{"formula": "Ag₂CuTeS₃Cl", "sg": "Cm", "xc": "SevenNet-0+D3(BJ) (machine-learned potential)", "volume [Å³ per atom]": 22.1}
{"formula": "MnCr₂O₄ (manganese(II) chromite)", "sg": "I4₁md", "xc": "PET-OMat-S (machine-learned potential)", "remark": "doubtful", "lowest optical phonon at the zone centre (negative if imaginary) [cm⁻¹]": 186.6}
{"formula": "WGeSi2O8", "sg": "Pmmm", "xc": "PBEsol", "density of states within about 0.4 eV of the Fermi level [states/eV per atom]": 0.232}
{"formula": "B2 FeRh", "sg": "Pm3̄m", "xc": "MACE-MPA-0 (machine-learned potential)", "bulk modulus [GPa]": 198}
{"formula": "GaAg₂Ba", "sg": "R3̄m", "case": "(0001) in-plane biaxial strain of +1.5%", "xc": "PBEsol", "lattice constant a [Å]": 4.636, "lattice constant c [Å]": 16.88, "density [g/cm³]": 6.704, "mean distance to the nearest neighbour [Å]": 2.859, "shortest distance from Ag to its first shell of neighbours [Å]": 2.718, "longest distance from Ag to its first shell of neighbours [Å]": 2.837}
{"formula": "ZrHfO4", "sg": "P4/mmm", "xc": "MACE-MPA-0 (machine-learned potential)", "volume [Å³ per atom]": 11.2}
{"formula": "B2 TaRu", "sg": "Pm-3m", "xc": "LDA", "density of states within about 0.2 eV of the Fermi level [states/eV per atom]": 1.428, "mean Fermi velocity [10⁵ m/s]": 3.470}
{"formula": "TaLiN₂", "sg": "R3̄m", "xc": "LDA+U", "mean electron effective mass [electron masses]": 0.66}